tetragonal LaZr$_2$Zn (P4/mmm) was studied in DFT-PBEsol, where its E$_{form}$ equals 0.0 eV/atom.
TiNb2WN4 (Pmm2) was studied in DFT-HSE06, where its E$_{form}$ equals -1.1 eV/atom.
Within DFT-HSE06, BaMn2SbAs (I4mm) (remark: not the ground state; doubtful: it relaxed to a cell whose proportions differ from the given one's by over 8%) is found to have an E$_{form}$ of -0.8 eV/atom.
Within DFT-PBEsol, CaZnGa2Al (I-4m2) is found to have an E$_{form}$ of -0.4 eV/atom.
Within rVV10, trigonal ZrSnS$_2$Se$_2$ (P-3m1) is found to have an E$_{form}$ of -0.9 eV/atom.
orthorhombic Ga$_3$AlAs$_2$Sb$_2$ (Pmm2) was studied in DFT-PBEsol, where its E$_{form}$ equals -0.2 eV/atom.
Within MACE-MPA-0 (machine-learned potential), trigonal AcHgO$_6$I (P312) is found to have an E$_{form}$ of -1.4 eV/atom.
Within optB88-vdW, Sc3TiSn2N2 (P3m1) (remark: doubtful: it includes the strain energy of another functional's geometry) is found to have an E$_{form}$ of -1.5 eV/atom.
monoclinic AuCuGa$_2$Te$_2$Se$_2$ (C2) was studied in SOGGA, where its E$_{form}$ equals -0.2 eV/atom.
Within TM, hexagonal Ti$_3$AlN$_2$ (P6$_3$/mmc) (remark: doubtful: it includes the strain energy of another functional's geometry) is found to have an E$_{form}$ of -1.4 eV/atom.
ZrTiAl6 (P-6m2) was studied in r2SCAN+D3(BJ), where its E$_{form}$ equals -0.4 eV/atom.
tetragonal LiCd$_2$InTe$_4$ (I-42m) was studied in PET-MAD-S 1.6+D3(BJ) (machine-learned potential), where its E$_{form}$ equals -0.7 eV/atom.
Within DFT-PBEsol, hexagonal RhAl$_3$ (P6$_3$/mmc) is found to have an E$_{form}$ of -0.6 eV/atom.
rhombohedral K$_3$Cu$_3$As$_2$ (R-3m) was studied in DFT (LDA), where its E$_{form}$ equals -0.3 eV/atom.
Within SevenNet-0 (machine-learned potential), K$_2$NaCuF$_6$ elpasolite is found to have an E$_{form}$ of -2.3 eV/atom.
Tl3InF4 (I4mm) was studied in rVV10, where its E$_{form}$ equals -1.8 eV/atom.
Within DFT-r2SCAN, tetragonal W$_2$Ni$_4$Al$_3$Ge$_3$ (I4/mmm) is found to have an E$_{form}$ of -0.1 eV/atom.
Within MS-PBEl, Y5Sc3O4 (C2) is found to have an E$_{form}$ of -1.9 eV/atom.
Within DFT-PBEsol, trigonal Ca$_2$AsH (P-3m1) is found to have an E$_{form}$ of -0.7 eV/atom.
Sr2CuGa3 (Pmm2) was studied in DFT-PBEsol, where its E$_{form}$ equals -0.4 eV/atom.
Within DFT-HSE06, orthorhombic Zr$_2$Zn$_3$Ga (Pmm2) is found to have an E$_{form}$ of -0.4 eV/atom.
Within SCAN+rVV10, monoclinic TaVC (Cm) is found to have an E$_{form}$ of -0.5 eV/atom.
trigonal NbSn$_3$S$_8$ (P-3m1) was studied in r2SCAN+D3(BJ), where its E$_{form}$ equals -0.7 eV/atom.
Within DFT-r2SCAN, Mg3Nb2O8 (R-3m) is found to have an E$_{form}$ of -2.9 eV/atom.